Calculated properties

When Ag2CdGeSeTe3 (Cm) is calculated with HSEsol, the computed band gap is 0.5 eV.
We ran GGA-PBEsol on the (100) surface of SrPtGa3 (I4mm) (13.1 Å film) and found that its work function is 3.8 eV.
When Zr2ZnN (R-3m, No. 166) is calculated with r2SCAN meta-GGA, the formation energy is -1.1 eV per atom.
When an atomically thin sheet of TiSnPtS6 (R3, No. 146) (4-layer) is calculated with r²SCAN+rVV10, the mean electron effective mass is 1.00 electron masses.
We ran r2SCAN meta-GGA on Sr(i)⁰ in Sr2Pt4NiGe3 (P-4m2, No. 115) (30-site supercell, all Δμ = 0 relative to the elemental phases) and found that its formation energy is 1.4 eV.
When Zr5FePt2 (Pbam, No. 55) is calculated with HSE06 hybrid DFT, the density of states within about 0.4 eV of the Fermi level is 0.624 states/eV per atom.
When Cu15IrAl16O32 (R-3m, No. 166) is calculated with Hartree-Fock, the computed gap between filled and empty levels is 10.38 eV.
When a neutral Mn vacancy in Mg3MnN3 (Cmcm) (28-atom cell) is calculated with r²SCAN+rVV10, the net spin moment of the cell is 1 μB and the largest spin moment on one atom is 0.895 μB.
When Ge(P) in Al6N5P (P31m, No. 157) (1 out of 6) is calculated with r2SCAN meta-GGA, the net spin moment of the cell is 1 μB and the largest spin moment on one atom is 0.265 μB.
When a neutral H vacancy in NaLiSiH6 (P312) (72-atom cell) is calculated with GW (G0W0@r²SCAN), the computed widest gap near the Fermi level is 2.544 eV and the computed gap between filled and empty levels is 1.944 eV.
When Sn(Cu) in 3R β-CuCNS (1 out of 8) is calculated with HSE06 hybrid DFT (remark: doubtful: differences from other cells or methods may come from unequal k-meshes, smearings or other settings), the largest spin moment on one atom is 0.325 μB.
We ran PBEsol+D3 on Vac(Se)⁰ (next to 4 Zn) in Cd2Zn3S3Se2 (Imm2, No. 44) (30-site supercell, all Δμ = 0 relative to the elemental phases) (remark: doubtful: it includes the strain energy of another functional's geometry) and found that its formation energy is 4.1 eV.